Computed values

Compound, Symmetry, Theory, Result
monoclinic Co1 Sb1 Y2, No. 11, r2SCAN, average Y Bader charge 1.55 e; average Co Bader charge -1.46 e; average Sb Bader charge -1.64 e
tetragonal Sr3 Zn2, No. 127, r2SCAN, 3d orbital population per Zn atom (occupied states) 10; centroid of the occupied Zn 3d PDOS (EF = 0) -7.32 eV
YBiV2O8, I-4m2, r²SCAN shifted to the HSE06 gap + spin-orbit coupling, zero-frequency electronic refractive index 2.19; electronic contribution to the dielectric constant 4.78; optical constant n at 589 nm 2.27; Δn (long-wavelength limit) 0.203; refractive-index anisotropy at 589 nm 0.229; νd 20
Ni3CuGa2, P-3m1, r2SCAN, product of resistivity and electron mean free path along the least favourable axis 10.4 ×10⁻¹⁶ Ω m²